Simulation summary

## Sc3CuGa2 (P-3m1)
r²SCAN results
mean energy of a set of vacancies: 1.24 eV

## Fe7Al3 (C2/m)
r²SCAN results
mean energy of a set of vacancies: 1.53 eV

## Pd2Ag (I4/mmm)
r²SCAN results
mean energy of a set of vacancies: 1.25 eV

## Zr2Co17 (R-3m)
r²SCAN results
mean energy of a set of vacancies: 1.51 eV

## CsCl-type ScAg
GGA-PBEsol results
mean energy of a set of vacancies: 1.51 eV

## Zr5Ir3 (P6122)
r²SCAN results
mean energy of a set of vacancies: 1.97 eV

## TaPdPt2 (Pmmn)
r²SCAN results
mean energy of a set of vacancies: 1.80 eV

## NdMgGa (P-62m)
r²SCAN results
mean energy of a set of vacancies: 1.87 eV

## Ti3SiN (Cmcm)
r²SCAN results
mean energy of a set of vacancies: 2.47 eV

## ordered W0.8Mo0.2 (I4/m)
r²SCAN results
mean energy of a set of vacancies: 3.51 eV

## TcFe3Al2 (Cmmm)
r²SCAN results
mean energy of a set of vacancies: 1.26 eV

## Mn2Fe3Co6Ge (Immm)
r²SCAN results
mean energy of a set of vacancies: 1.75 eV

## Rh2MnGa (Fm-3m)
r²SCAN results
mean energy of a set of vacancies: 1.55 eV

## MoPd2 (Immm)
r²SCAN results
mean energy of a set of vacancies: 1.94 eV

## Hf3Fe2Si3 (Cmcm)
LDA results
mean energy of a set of vacancies: 2.23 eV

## USn2 (Cmmm)
r²SCAN results
mean energy of a set of vacancies: 1.32 eV